When an ordered monolayer of the phosphonic acid C4H11O3P (R-PO(OH)2 → RPO3* + H2, R = butyl) on bare (111)-oriented gold surface (coverage 4.58 molecules nm⁻², 1 per surface cell) is calculated with r2SCAN+rVV10 on rev-vdW-DF2 geometries (remark: this kind of calculation missed its lab check; such changes were mostly too negative; without the herringbone reconstruction), the work function shift relative to the uncoated surface is 0.29 eV.
When an ordered monolayer of the aminosilane C12H29NSi (O-H* + R-SiMe2(NMe2) → O-SiMe2R* + HNMe2, R = octyl) on hydroxyl-terminated monoclinic HfO2(-111) (2.3 terminal + 2.3 bridging OH per nm²) (coverage 2.29 molecules nm⁻², 1 per surface cell) is calculated with optB88-vdW on rev-vdW-DF2 geometries (remark: this kind of calculation missed its lab check; such changes were mostly too negative), the work function change upon coating (vacuum level shift, no band bending) is -0.36 eV.
When an ordered monolayer of the aminosilane C8H21NSi (O-H* + R-SiMe2(NMe2) → O-SiMe2R* + HNMe2, R = butyl) on α-Al2O3(1-102), hydroxylated with 4.1 singly coordinated (terminal) OH and 4.1 bridging OH per nm² (coverage 2.05 molecules nm⁻², 1 per surface cell) is calculated with BEEF-vdW on rev-vdW-DF2 geometries (remark: this kind of calculation missed its lab check; such changes were mostly too negative), the work function change upon coating (vacuum level shift, no band bending) is 0.20 eV.
We ran optB88-vdW on rev-vdW-DF2 geometries on an ordered monolayer of the thiol C2H6S (R-SH → RS* + ½ H2, R = ethyl) on bare (111)-oriented aluminum surface (coverage 4.15 molecules nm⁻², 2 per surface cell) (remark: this kind of calculation missed its lab check; such changes were mostly too negative; noisy by about 0.05 eV; a thicker slab binds a little more weakly) and found that its work function shift relative to the uncoated surface is -0.89 eV.
We ran BEEF-vdW on rev-vdW-DF2 geometries on an ordered monolayer of the amine C18H39N (R-NH2 → RNH2*, R = octadecyl) on bare (111)-oriented nickel surface (coverage 3.85 molecules nm⁻², 1 per surface cell) (remark: this kind of calculation missed its lab check; such changes were mostly too negative) and found that its work function shift relative to the uncoated surface is -2.71 eV.
When an ordered monolayer of the amine C10H6F17N (R-NH2 → RNH2*, R = 1H,1H,2H,2H-perfluorodecyl) on pristine (0001) surface of hexagonal La2O3 (coverage 2.99 molecules nm⁻², 2 per surface cell) is calculated with optB88-vdW on rev-vdW-DF2 geometries (remark: this kind of calculation missed its lab check; such changes were mostly too negative), the work function change upon coating (vacuum level shift, no band bending) is -0.23 eV.
When an ordered monolayer of the amine C12H27N (R-NH2 → RNH2*, R = dodecyl) on uncovered (110) surface of SnO2 with the rutile structure (coverage 3.11 molecules nm⁻², 2 per surface cell) is calculated with BEEF-vdW on rev-vdW-DF2 geometries (remark: this kind of calculation missed its lab check; sensitive to the slab's thickness; such changes were mostly too negative), the work function change upon coating (vacuum level shift, no band bending) is -2.44 eV.
When an ordered monolayer of the carboxylic acid C9H18O2 (R-COOH → RCOO* + H*, R = octyl, H* on a surface anion) on uncovered (110) surface of TiO2 with the rutile structure (coverage 3.49 molecules nm⁻², 2 per surface cell) is calculated with r2SCAN+rVV10 on rev-vdW-DF2 geometries (remark: this kind of calculation missed its lab check; sensitive to the slab's thickness; such changes were mostly too negative), the work function change upon coating (vacuum level shift, no band bending) is -1.38 eV.
When an ordered monolayer of the carboxylic acid C19H38O2 (R-COOH → RCOO* + ½ H2, R = octadecyl) on bare WC(0001), ending in W (coverage 4.55 molecules nm⁻², 1 per surface cell) is calculated with rev-vdW-DF2 (remark: this kind of calculation missed its lab check; such changes were mostly too negative; a carboxylate has bent over, and binds through its carbon too), the work function shift relative to the uncoated surface is -0.61 eV.
When an ordered monolayer of the phosphonic acid C11H23O3P (R-PO(OH)2 → RPO3H* + ½ H2, R = undec-10-enyl) on bare (110)-oriented tungsten surface (coverage 4.72 molecules nm⁻², 1 per surface cell) is calculated with BEEF-vdW on rev-vdW-DF2 geometries (remark: this kind of calculation missed its lab check; such changes were mostly too negative), the work function shift relative to the uncoated surface is -2.64 eV.
When an ordered monolayer of the amine C12H27N (R-NH2 → RNH2*, R = dodecyl) on clean GaN(10-10) surface (coverage 3.04 molecules nm⁻², 1 per surface cell) is calculated with BEEF-vdW on rev-vdW-DF2 geometries (remark: this kind of calculation missed its lab check; such changes were mostly too negative; protons moved, so the layer isn't quite the equation's product), the work function change upon coating (vacuum level shift, no band bending) is -0.64 eV.
We ran optB88-vdW on rev-vdW-DF2 geometries on an ordered monolayer of the alcohol C12H26O (R-OH → RO* + ½ H2, R = dodecyl) on clean TiN(100) surface (coverage 3.2 molecules nm⁻², 2 per surface cell) (remark: this kind of calculation missed its lab check; such changes were mostly too negative; noisy by about 0.05 eV) and found that its work function shift relative to the uncoated surface is 0.12 eV.
When an ordered monolayer of the phosphonic acid C8H19O3P (R-PO(OH)2 → RPO3H* + ½ H2, R = octyl) on bare (111)-oriented platinum surface (coverage 4.28 molecules nm⁻², 2 per surface cell) is calculated with BEEF-vdW on rev-vdW-DF2 geometries (remark: this kind of calculation missed its lab check; such changes were mostly too negative; includes a rearrangement of the surface), the work function shift relative to the uncoated surface is -2.04 eV.
We ran optB88-vdW on rev-vdW-DF2 geometries on an ordered monolayer of the phosphonic acid C6H6F9O3P (R-PO(OH)2 → RPO3H* + ½ H2, R = 1H,1H,2H,2H-perfluorohexyl) on bare Rh(111) (2.3 molecules per nm², 1 per cell) (remark: this kind of calculation missed its lab check; such changes were mostly too negative; noisy by about 0.05 eV) and found that its work function shift relative to the uncoated surface is -0.51 eV.
When an ordered monolayer of the alkyne C14H26 (Si-H* + R-C≡CH → Si-CH=CHR*, R = dodecyl) on Si(110) with every atop Si site capped by one H atom (coverage 3.19 molecules nm⁻², 2 per surface cell) is calculated with r2SCAN+rVV10 on rev-vdW-DF2 geometries (remark: this kind of calculation missed its lab check; such changes were mostly too negative), the work function change upon coating (vacuum level shift, no band bending) is -0.78 eV.
When an ordered monolayer of the amine C6H7N (R-NH2 → RNH2*, R = phenyl) on uncovered (110) surface of GeO2 with the rutile structure (coverage 2.8 molecules nm⁻², 1 per surface cell) is calculated with rev-vdW-DF2 (remark: this kind of calculation missed its lab check; sensitive to the slab's thickness; such changes were mostly too negative), the work function change upon coating (vacuum level shift, no band bending) is -2.31 eV.
We ran rev-vdW-DF2 on an ordered monolayer of the thiol C10H5F17S (R-SH → RS* + H*, R = 1H,1H,2H,2H-perfluorodecyl, H* on a surface anion) on clean MgO(100) surface (coverage 2.84 molecules nm⁻², 1 per surface cell) (remark: this kind of calculation missed its lab check; such changes were mostly too negative; protons moved, so the layer isn't quite the equation's product) and found that its work function change upon coating (vacuum level shift, no band bending) is -0.18 eV.
We ran optB88-vdW on rev-vdW-DF2 geometries on an ordered monolayer of the carboxylic acid C12H22O2 (R-COOH → RCOO* + ½ H2, R = undec-10-enyl) on bare (110)-oriented tantalum surface (coverage 5.21 molecules nm⁻², 2 per surface cell) (remark: this kind of calculation missed its lab check; such changes were mostly too negative; noisy by about 0.05 eV; a carboxylate has bent over, and binds through its carbon too) and found that its work function shift relative to the uncoated surface is -0.91 eV.
When an ordered monolayer of the carboxylic acid C5H10O2 (R-COOH → RCOO* + ½ H2, R = butyl) on clean ZrN(100) surface (coverage 3.82 molecules nm⁻², 2 per surface cell) is calculated with rev-vdW-DF2 (remark: this kind of calculation missed its lab check; such changes were mostly too negative), the work function shift relative to the uncoated surface is 0.16 eV.
We ran optB88-vdW on rev-vdW-DF2 geometries on an ordered monolayer of the thiol C4H10S (R-SH → RS* + ½ H2, R = butyl) on bare (0001)-oriented rhenium surface (coverage 3.81 molecules nm⁻², 1 per surface cell) (remark: this kind of calculation missed its lab check; such changes were mostly too negative; noisy by about 0.05 eV) and found that its work function shift relative to the uncoated surface is -2.07 eV.
We ran rev-vdW-DF2 on an ordered monolayer of the sulfonic acid C6H6O3S (R-SO3H → RSO3* + H*, R = phenyl, H* on a surface anion) on clean RuO2(110) surface (coverage 2.55 molecules nm⁻², 1 per surface cell) (remark: this kind of calculation missed its lab check; r2SCAN+rVV10's magnetism here may be an artefact; such changes were mostly too negative; without spin, though the layer may be magnetic) and found that its work function shift relative to the uncoated surface is -0.64 eV.
We ran optB88-vdW on rev-vdW-DF2 geometries on an ordered monolayer of the carboxylic acid C7H5F9O2 (R-COOH → RCOO* + ½ H2, R = 1H,1H,2H,2H-perfluorohexyl) on bare (110)-oriented molybdenum surface (coverage 2.86 molecules nm⁻², 1 per surface cell) (remark: this kind of calculation missed its lab check; such changes were mostly too negative; noisy by about 0.05 eV; a carboxylate has bent over, and binds through its carbon too) and found that its work function shift relative to the uncoated surface is 0.71 eV.
When an ordered monolayer of the phosphonic acid C6H7O3P (R-PO(OH)2 → RPO3* + H2, R = phenyl) on bare (111)-oriented silver surface (coverage 4.63 molecules nm⁻², 2 per surface cell) is calculated with BEEF-vdW on rev-vdW-DF2 geometries (remark: this kind of calculation missed its lab check; such changes were mostly too negative), the work function shift relative to the uncoated surface is 0.51 eV.
When an ordered monolayer of the phosphonic acid C12H24F3O3P (R-PO(OH)2 → RPO3H* + H*, R = 12,12,12-trifluorododecyl, H* on a surface anion) on clean AlN(10-10) surface (coverage 3.24 molecules nm⁻², 1 per surface cell) is calculated with optB88-vdW on rev-vdW-DF2 geometries (remark: this kind of calculation missed its lab check; such changes were mostly too negative; protons moved, so the layer isn't quite the equation's product), the work function change upon coating (vacuum level shift, no band bending) is 1.53 eV.